{"formula": "Rh4PtAl5", "sg": "P4/mmm", "case": "neutral aluminum vacancy (site 2 of 3), 40-atom cell", "xc": "PBEsol", "density of states within about 0.4 eV of the Fermi level [states/eV per atom]": 0.306}
{"formula": "TiNb2Ru3", "sg": "P4/mmm", "xc": "OFR2", "density of states within about 0.2 eV of the Fermi level [states/eV per atom]": 0.994}
{"formula": "BaPt2AsSb", "sg": "P2_1/m", "xc": "HSE06", "calculated band gap [eV]": 0.00}
{"formula": "La2Sn2O7", "sg": "Fd-3m", "case": "Cd substituting for Sn, 1 in 8", "xc": "PBE0", "calculated widest gap near the Fermi level [eV]": 2.975, "calculated gap between filled and empty levels [eV]": 1.554, "net spin moment of the cell [μB]": 2, "largest spin moment on one atom [μB]": 0.247, "experiment": "undoped La2Sn2O7 (cubic, Fd-3m): optical gap = 3.93 eV (hydrothermal powder, 13 nm crystallites, from absorption edge, UV-vis diffuse reflectance)"}
{"formula": "NiCo2Ge2", "sg": "P-6m2", "xc": "PBEsol", "remark": "not the ground state", "elastic constant C13 [GPa]": 127.2, "elastic constant C33 [GPa]": 338.0, "elastic constant C44 [GPa]": 70.23, "largest spin moment on one atom [μB]": 0.790, "Poisson's ratio (Hill average)": 0.330, "longitudinal speed of sound in a polycrystal [km/s]": 5.660}
{"formula": "RbGeVCl6", "sg": "P312", "xc": "LDA", "remark": "doubtful: it includes the strain energy of another functional's geometry", "energy of formation [eV/atom]": -1.56}
{"formula": "CaCu2Si", "sg": "R-3m", "xc": "PBEsol", "density of states within about 0.2 eV of the Fermi level [states/eV per atom]": 0.341, "mean Fermi velocity [10⁵ m/s]": 6.871, "shear modulus (Hill average) [GPa]": 39.14, "Young's modulus (Hill average) [GPa]": 99.62, "elastic constant C11 [GPa]": 197.6, "elastic constant C12 [GPa]": 57.34}
{"formula": "CaNiSi2", "sg": "Cmcm", "xc": "SevenNet-l3i5 (machine-learned potential)", "shear modulus (Hill average) [GPa]": 37.72, "Young's modulus (Hill average) [GPa]": 99.28, "Poisson's ratio (Hill average)": 0.316, "longitudinal speed of sound in a polycrystal [km/s]": 6.079, "transverse speed of sound in a polycrystal [km/s]": 3.154, "elastic Debye temperature [K]": 409.0}
{"formula": "Mg5PdZn2", "sg": "Fmmm", "case": "substitutional gold impurity at the palladium site, 1 in 8", "xc": "PBEsol", "substitution energy [eV]": -0.13}
{"formula": "SrCu2Si2", "sg": "I4/mmm", "case": "(100) surface, 6.2 Å film", "xc": "HSE06", "work function [eV]": 3.86}
{"formula": "Sc3AgZn8", "sg": "P3m1", "xc": "r2SCAN-L", "remark": "doubtful: it includes the strain energy of another functional's geometry", "energy of mixing from ScZn2 and AgZn2 in the P63/mmc structure [meV/atom]": -30.67}
{"formula": "cubic indium(III) nitride", "case": "substitutional palladium impurity at the indium site, 1 in 16", "xc": "PBEsol", "remark": "doubtful: the moment doesn't fit the electron count, so bands are partly filled on this k-mesh", "net spin moment of the cell [μB]": 2.037, "largest spin moment on one atom [μB]": 0.807}